compound, space group, system, method, remark, result, measured
YAuSn, #186, -, r2SCAN+rVV10, -, shear modulus 50 GPa; Young's modulus 126 GPa, -
Li16Ta15SbO48(001) surface, #8, -, r2SCAN, -, surface energy 1.04 J/m2, -
monoclinic double perovskite Sr2CaMoO6, -, neutral point defect v_{Ca}, r2SCAN, -, change of the net moment by a vacancy 0.00 μB, -
La2Al17, R-3m, -, r2SCAN, -, formation energy -0.18 eV/atom, -
LuMg2Cr3S8, #166, -, HSE06, -, computed least direct gap 2.77 eV, -
SmCuCd, #189, -, r2SCAN, 4f moments left out, net magnetic moment 0.00 μB/atom, -
Ni6ZnGa8(11-26) surface, #148, no spin, r2SCAN, -, work function 4.76 eV, -
La4ZrN4, R-3m, -, r2SCAN, -, volume 19.0 Å³/atom, -
In2S3, #141, -, DD-RSH-CAM with spin-orbit coupling, -, computed band gap 2.25 eV, "band gap 2.0 eV (β, direct)"
TiTaSb, #139, -, r2SCAN, the magnetic order is undecided, largest atomic moment 0.12 μB; magnetisation 0.02 T; size of the spin polarisation at Fermi level 3 %; lead of parallel spins over the best other order 0.9 meV per magnetic atom, -
CeRhAsN, #129, -, r2SCAN, -, formation energy -1.27 eV/atom, -
chalcopyrite AgAlSe2, I-42d, -, DD-r2SCANH with spin-orbit coupling, -, computed band gap 2.75 eV, band gap 2.55 eV (chalcopyrite)